Calculated properties

Formula & Symmetry & Case & Method & Remark & Result \\
\hline
TlFeS$_{2}$ & C2/m & neutral $\mathrm{Vac_{Fe}}$, 32-atom simulation cell & r2SCAN & doubtful: the cells may be in different spin or electronic states, so their differences needn't come from the stated change & DOS within ~0.4 eV of E$_{F}$ 0.359 states/eV per atom \\
Sc5ZrP6 & C2/m & (010) surface, 5.6 Å film & HSE06 & - & calculated VBM–CBM gap 0.0 eV \\
ordered In0.25Ga0.25Al0.5N & #121 & neutral Ga-on-Al antisite, 32-atom cell, chemical potentials of the pure elements & PBEsol & - & energy of formation 1.7 eV \\
CaHe2ZrF6 & Fm-3m & - & PET-MAD-S 1.6+D3(BJ) (machine-learned potential) & - & atomic volume 16 Å³ per atom \\